With HSEsol, we obtain for VWS4 (No. 12) a computed band gap of 0.0 eV.

With HSE06, we obtain for BaSrCuP2 (No. 36) (+2% biaxial strain in the (001) plane) a computed band gap of 0.0 eV.

Calculations on Al4B2N2As3P (No. 1) (at 10 GPa) with HSE06 yield a computed band gap of 0.6 eV.

With r2SCAN+SOC, we obtain for GdNiO2 (No. 123) (at 12 GPa) a computed band gap of 0.0 eV.

With HSE06, we obtain for Zn3CuSe4 (No. 215) a computed band gap of 0.0 eV.

With HSE06+D3(BJ), we obtain for C5H8F4N2O (C2/c) (+1.5% biaxial strain in the (001) plane, other dimensions held) a computed band gap of 6.4 eV.

Calculations on Mg2Pt4B (No. 65) (-3% biaxial strain in the (001) plane, other dimensions held) with HSE03 yield a computed band gap of 0.0 eV.

With B3LYP, we obtain for ordered Zn0.5Hg0.5S (No. 11) a computed band gap of 2.1 eV.

With PBE0-1/3, we obtain for Zn2Ga2N2SO (No. 6) a computed band gap of 2.9 eV.

Calculations on Ga2Sn4BiAs (No. 39) (+3.6% biaxial strain in the (001) plane, other dimensions held) with HSE06 yield a computed band gap of 0.0 eV.

With r2SCAN+rVV10, we obtain for CoNi2Al (No. 123) a computed band gap of 0.0 eV.

Calculations on TlGaSeTe (P-6m2) with r2SCAN0 yield a computed band gap of 0.9 eV.

Calculations on MgZn4STe4 (No. 119) with B3PW91 yield a computed band gap of 2.6 eV.

Calculations on MnCuCo4Sn2 (No. 123) (+1.5% biaxial strain in the (001) plane, other dimensions held) with HSE06 (remark: doubtful: it relaxed to a cell whose proportions differ from the given one's by over 8%) yield a computed band gap of 0.0 eV.

With PBEsol, we obtain for Au5Sn (No. 155) (+3% biaxial strain in the (0001) plane, other dimensions held) a computed band gap of 0.0 eV. When unstrained Au5Sn (R32) is measured, the band gap is 0 eV (a metal, no gap).

With r2SCAN, we obtain for Ti2AlC MAX phase (P63/mmc) (+2% uniaxial strain along [0001]) a computed band gap of 0.0 eV. In the lab, unstrained Ti2AlC (MAX phase, P63/mmc) shows a band gap of 0 eV (a metal, no gap).

With PBEsol+U, we obtain for CrSbF6 (No. 148) a computed band gap of 2.4 eV.

Calculations on ScHfYTi5 (No. 38) with PBEsol yield a computed band gap of 0.0 eV.

Calculations on RbNaTa2O6 (No. 38) with HSE06@PBE yield a computed band gap of 3.9 eV.

With HSE06, we obtain for Ga4Al3Sb2As5 (Imm2) a computed band gap of 1.2 eV.

Calculations on TiSn3SSe7 (P3m1) (at 2 GPa) with HSE06+D3(BJ) yield a computed band gap of 0.4 eV.

With vdW-DF2, we obtain for C3I6 (P-1) a computed band gap of 0.8 eV.

With HSE06+D3(BJ), we obtain for InTeF (No. 2) a computed band gap of 1.6 eV.

With PBEsol+D3(BJ), we obtain for alpha-cristobalite GeO2 a computed band gap of 3.6 eV. In experiments on GeO2 (rutile, P42/mnm), the band gap is 4.68 eV.